formula  case  theory  remark  result
MoCl adsorbed on Mo(110) precovered with 7.1 N per nm²  1.12 nm² cell  RPBE//rev-vdW-DF2  the same calculation in rev-vdW-DF2 missed its lab check on clean surfaces  formation energy referenced to solid Mo and gas-phase HCl and H₂ -0.77 eV; coverage-induced change in adsorption energy from the clean surface (positive if weaker) -0.32 eV
CHCCC adsorbed on the Ru(101̄5) surface  -  r2SCAN+rVV10//rev-vdW-DF2  the same calculation in rev-vdW-DF2 missed its lab check  formation energy ΔEf with respect to gaseous CH₄ and H₂ 4.98 eV
amorphous InGaZnO₄ with one O atom replaced by Cl  on O site, pre-defect bond distances 1.97 Å to Zn and 2.06/2.20/2.21 Å to In, EC − EF = 0, w.r.t. ½Cl₂ and ½O₂  DD-PBE0  a learned potential made the glass; not checked against measurements; one site in one model  formation energy of the defect in the +1 charge state 2.42 eV; formation energy of the defect in the -1 charge state 2.43 eV
Rh(CH₂CHCH₂) adsorbed on Rh(111) with an O precoverage of 11.9 nm⁻²  1.01 nm² of surface per periodic cell  rev-vdW-DF2  this method missed its lab check on clean surfaces; the layer rearranges into a higher form than its reference, and a lower one may exist  formation energy referenced to solid Rh and gas-phase CH₄ and H₂ 3.31 eV; coverage-induced change in adsorption energy from the clean surface (positive if weaker) 0.23 eV